r²SCAN molecular dynamics run on initially bare Mo(100), then modified (added F: 2.5 per nm²), recoil ejection of Mo from the surface, kick along the outward normal to the Mo atom, which has 9 Mo-Mo and 1 Mo-F bonds to the surface and lies 1.70 Å below the highest atom, 0.79 nm² cell at 0 K, one trajectory after a recoil of 7.291 eV finished: pull-back force on Mo at 15.09 fs = 5.25 eV/Å, pull-back force on Mo at 32.52 fs = 2.27 eV/Å, pull-back force on Mo at 51.47 fs = 1.67 eV/Å, pull-back force on Mo at 71.09 fs = 1.55 eV/Å, pull-back force on Mo at 100.51 fs = 1.17 eV/Å, pull-back force on Mo at 133.2 fs = 0.83 eV/Å